Calculated properties

| Formula | Case | Theory | Remark | Core-level Ru 3d5/2 binding energy (from the Fermi level, calibrated to one measured line) [eV] | Core-level Ru 3d5/2 binding-energy shift (relative to the substrate's own line) [eV] | Initial-state part of the Ru 3d5/2 shift (relative to the substrate's own line) [eV] | Final-state (screening) part of the Ru 3d5/2 shift (relative to the substrate's own line) [eV] |
|---|---|---|---|---|---|---|---|
| Ru(0001), with a quarter layer of O in hcp hollows (2×2) | surface Ru atom (bonded to O and 9 Ru, and to Cl of the adsorbate; 1.1 Å below the adsorbate-free surface's top heavy atom) beside reacted SiMe2Cl2 (split into C2H6ClSi (on O and Ru) and Cl (on Ru)), coverage 0.99 per nm² | r2SCAN ΔSCF on r2SCAN+rVV10 geometries | its lab check passed, but had no case like this; other products may be lower | 280.09 | 0.10 | 0.18 | -0.08 |